DFT results

compound	system	method	remark	result
bare NiSi(010), in the setting Pnma, whose b is the shortest axis	C atom (bonded to 2 H, O and C) of intact adsorbed EtOH, coverage 0.89 per nm²	r2SCAN ΔSCF on r2SCAN+rVV10 geometries	its lab check passed, but had no case like this; the thin slab distorts; the surface is metastable, as it has a lower form	core-level C 1s binding energy (from the Fermi level, calibrated to one measured line) 287.08 eV
gaseous tetrakis(dimethylamido)tin (Sn(NMe2)4)	C atom (bonded to 3 H and N; one of 8 alike), isolated molecule	PBEsol ΔSCF on r2SCAN+rVV10 geometries	-	core-level C 1s binding energy (from the vacuum level, calibrated to one measured line) 290.94 eV; core-level C 1s binding-energy shift (relative to C bonded to 4 H in gaseous CH4) 0.10 eV
pristine Ru(0001)	C atom (bonded to 3 H and C; one of 2 alike) of intact adsorbed 3-hexyne, surface concentration Γ = 0.99 nm⁻²	r2SCAN ΔSCF on r2SCAN+rVV10 geometries	its lab check passed, but had no case like this	core-level C 1s binding energy (from the Fermi level, calibrated to one measured line) 284.41 eV
amorphous SiO<sub>2</sub> surface at a coverage of 4.1 OH per nm²	C atom (in C12H33HfN4; bonded to 3 H and C; C-C 1.52 Å) of reacted Hf(NEtMe)4 (turned into C12H33HfN4 (with H from the slab, on O)), surface concentration Γ = 0.69 nm⁻²	HSE06 ΔSCF on r2SCAN+rVV10 geometries	its lab check passed, but had no case like this; one small patch, and a learned potential made the glass; the surface is metastable, as it has a lower form; other products may be lower	core-level C 1s binding energy (from the vacuum level of the adsorbate-free surface, calibrated to one measured line) 290.16 eV
pristine Rh(111)	C atom (bonded to 3 H and Si; one of 3 alike) of intact adsorbed SiMe3(NMe2), surface concentration Γ = 1.01 nm⁻²	r2SCAN ΔSCF on r2SCAN+rVV10 geometries	its lab check passed, but had no case like this	core-level C 1s binding energy (from the Fermi level, calibrated to one measured line) 284.00 eV
0.5 ML O(3-fold hollow)/Mo(110)-(2×1)	C atom (bonded to O and Ru, and to 3 Mo of the surface) of intact adsorbed RuCpEt(CO)2, surface concentration Γ = 0.89 nm⁻²	RPBE ΔSCF on r2SCAN+rVV10 geometries	its lab check passed, but had no case like this	core-level C 1s binding energy (from the Fermi level, calibrated to one measured line) 285.18 eV
pristine Co(0001)	C atom (in C7H10Pt; bonded to 3 C and Pt) of reacted Pt(MeCp)Me3 (split into C7H10Pt (on Co) and 2 × CH3 (on Co)), surface concentration Γ = 1.19 nm⁻²	PBEsol ΔSCF on r2SCAN+rVV10 geometries	its lab check passed, but had no case like this; other products may be lower	core-level C 1s binding energy (from the Fermi level, calibrated to one measured line) 284.40 eV
gaseous (N,N'-diisopropylacetamidinato)copper dimer ([Cu(iPr-amd)]2)	C atom (bonded to 3 H and C; C-C 1.53 Å; one of 8 alike), isolated molecule	r2SCAN ΔSCF on r2SCAN+rVV10 geometries	its lab check passed, but lacked some of these elements	core-level C 1s binding energy (from the vacuum level, calibrated to one measured line) 289.89 eV; core-level C 1s binding-energy shift (relative to C bonded to 4 H in gaseous CH4) -0.95 eV; initial-state part of the C 1s shift (relative to C bonded to 4 H in gaseous CH4) 0.09 eV; final-state (screening) part of the C 1s shift (relative to C bonded to 4 H in gaseous CH4) -1.04 eV